Computed values

Mg2In2SeS4 (P-3m1) | vdW-DF3-opt2 | density 3.89 g/cm³ | E_compound − E_competing phases 49 meV/atom
orthorhombic ScFeAl (Amm2), NSP calculation | r2SCAN | density 4.60 g/cm³ | crystal binding energy relative to isolated atoms 4.25 eV/atom | N(EF) 1.487 per eV per atom
tetragonal perovskite NaTaO3 | r2SCAN | density 7.05 g/cm³ | E_compound − E_competing phases 8 meV/atom | crystal binding energy relative to isolated atoms 6.40 eV/atom; vs measured: NaTaO3 (perovskite type, Pnma): density = 7.119 g/cm³ (X-ray cell volume)
EuIr2P2 (P3221) | r2SCAN | density 10.90 g/cm³ | E_compound − E_competing phases -49 meV/atom | crystal binding energy relative to isolated atoms 5.73 eV/atom
orthorhombic SrRhAl4 (Pmma) | r2SCAN+rVV10 | density 4.22 g/cm³ | E_compound − E_competing phases 8 meV/atom | crystal binding energy relative to isolated atoms 4.38 eV/atom | N(EF) 0.28 per eV per atom
orthorhombic KGe2N3 (Cmc2_1) | r2SCAN+rVV10 | density 4.83 g/cm³ | E_compound − E_competing phases -91 meV/atom | crystal binding energy relative to isolated atoms 4.24 eV/atom
rhombohedral La2Mn2Co15 (R-3m) | r2SCAN | density 8.27 g/cm³ | E_compound − E_competing phases 40 meV/atom | crystal binding energy relative to isolated atoms 4.51 eV/atom | N(EF) 0.59 per eV per atom
HfS2 (P-3m1) | r2SCAN | density 5.70 g/cm³ | E_compound − E_competing phases -96 meV/atom | crystal binding energy relative to isolated atoms 5.89 eV/atom; vs measured: density = 6 g/cm³ (hexagonal)
rhombohedral MgTi3N4 (R-3m) | r2SCAN | density 4.84 g/cm³ | E_compound − E_competing phases 6 meV/atom | crystal binding energy relative to isolated atoms 6.13 eV/atom | N(EF) 0.28 per eV per atom
monoclinic Hf8ON2 (C2/m) | r2SCAN | density 13.32 g/cm³ | E_compound − E_competing phases 28 meV/atom | crystal binding energy relative to isolated atoms 7.08 eV/atom | N(EF) 0.43 per eV per atom
NaLa2IrO6 (P21/c) | r2SCAN | density 7.31 g/cm³ | E_compound − E_competing phases -24 meV/atom | crystal binding energy relative to isolated atoms 5.82 eV/atom
HfTa5Nb6 (Immm) | r2SCAN | density 12.39 g/cm³ | E_compound − E_competing phases 34 meV/atom | crystal binding energy relative to isolated atoms 7.00 eV/atom | N(EF) 1.39 per eV per atom
hexagonal Sc2ZnN (P6_3/mmc) | PBEsol | density 4.56 g/cm³ | E_compound − E_competing phases 139 meV/atom | N(EF) 0.97 per eV per atom
tetragonal BaSr2Ti2O7 (I4/mmm) | r2SCAN | density 5.41 g/cm³ | E_compound − E_competing phases 3 meV/atom | crystal binding energy relative to isolated atoms 6.28 eV/atom
clinopyroxene MgGeO3 (C2/c) | r2SCAN | density 4.43 g/cm³ | E_compound − E_competing phases -8 meV/atom | crystal binding energy relative to isolated atoms 5.17 eV/atom; vs measured: MgGeO3 (ilmenite, R-3): density = 4.97 g/cm³
A15 Zr3Au | r2SCAN+rVV10 | density 9.46 g/cm³ | E_compound − E_competing phases -42 meV/atom | crystal binding energy relative to isolated atoms 5.82 eV/atom | N(EF) 0.92 per eV per atom
trigonal Mn2Co3Al (P-3m1) | r2SCAN | density 7.63 g/cm³ | E_compound − E_competing phases 38 meV/atom | crystal binding energy relative to isolated atoms 4.31 eV/atom | N(EF) 0.82 per eV per atom
orthorhombic PrPd2Sn4 (Pnma) | r2SCAN+rVV10 | density 8.66 g/cm³ | E_compound − E_competing phases 41 meV/atom | N(EF) 0.42 per eV per atom
hexagonal Ti3GeN2 (P6_3/mmc) | r2SCAN | density 5.83 g/cm³ | E_compound − E_competing phases 22 meV/atom | crystal binding energy relative to isolated atoms 6.08 eV/atom | N(EF) 0.42 per eV per atom
cubic Sc4Te3 (I-43d) | r2SCAN | density 5.78 g/cm³ | E_compound − E_competing phases 92 meV/atom | crystal binding energy relative to isolated atoms 4.34 eV/atom | N(EF) 0.32 per eV per atom
La4Ge2I3 (P-3m1) | rev-vdW-DF2 | density 5.70 g/cm³ | E_compound − E_competing phases 7 meV/atom | N(EF) 0.37 per eV per atom
tetragonal Be5Te3Se2 (I-4m2) | r2SCAN | density 4.77 g/cm³ | E_compound − E_competing phases 34 meV/atom | crystal binding energy relative to isolated atoms 3.71 eV/atom
hexagonal Zr10In3Bi3 (P-62m) | r2SCAN | density 8.37 g/cm³ | E_compound − E_competing phases -18 meV/atom | crystal binding energy relative to isolated atoms 4.85 eV/atom | N(EF) 0.54 per eV per atom
trigonal ErSiO (P-3m1) | r2SCAN+rVV10 | density 6.94 g/cm³ | E_compound − E_competing phases 272 meV/atom | N(EF) 0.19 per eV per atom